r2SCAN+rVV10 run on Mg5SbI4 (space group I4/m) finished: formation enthalpy = -0.48 eV per atom
Boltzmann equation in r2SCAN run on La3YO6 (space group R-3), temperature: 300 finished: average lattice thermal conductivity at 300 K (r2SCAN) = 7.22 W/m-K, lattice contribution to the thermal conductivity along the least conducting axis at 300 K, calculated by solving the BTE with the r²SCAN functional = 6.52 W/m-K, max-to-min anisotropy ratio of the phonon thermal conductivity at 300 K from r²SCAN BTE calculations = 1.16, mean relative phonon linewidth at 300 K (BTE, r2SCAN) = 2.18 %, fractional contribution of intermode tunnelling to κph at T = 300 K from the phonon Boltzmann equation in r2SCAN = 5.88 %